SiO<sub>2</sub>(101) (α-cristobalite, 4.9 single silanols/nm²), band of the Si-O stretch of OH bonded to Hf and Si (mixed with the motion of the slab's own bonds; one mode per cell) at the reacting site after the step B-O-H* + HfCl4 → B-O-HfCl3* + HCl (earlier: BCl3 binds at O-H and loses Cl as HCl, then H2O replaces the grafted group's Cl with OH, releasing HCl (twice)), 1.6 nm² cell by rev-vdW-DF2 (remark: the product may have lower forms) -> mean length of the stretching bonds 1.669 Å